Computed values

vacuum-separated HfO2 (100) slab containing 6 cation planes and constructed from the non-centrosymmetric orthorhombic structure (space group Pca2_1), polar axis c, 1×2 cell, bare, doped with 1 Si for Hf per 51 Å² cell, dopants in the outermost cation layer
functional: r2SCAN+rVV10
remark: not checked against measurements; the doped film is only metastable
mean effective coordination number of Si: 4.0
mean bond length of Si: 1.675 Å
mean Bader charge of Si: 3.18 e
mean change in the bond vectors far from the dopants: 0.02 Å

free-standing (101) slab of tetragonal (P42/nmc) Hf0.5Zr0.5O2 with 6 cation layers, indexed on a 3.6 × 3.6 × 5.2 Å cell, Hf and Zr in alternate planes, bare, doped with 1 Si for Hf per 45 Å² cell, dopants in the middle layers
functional: r2SCAN+rVV10
remark: not checked against measurements
mean effective coordination number of Si: 4.0
mean bond length of Si: 1.687 Å
mean Bader charge of Si: 3.20 e
mean change in the bond vectors far from the dopants: 0.11 Å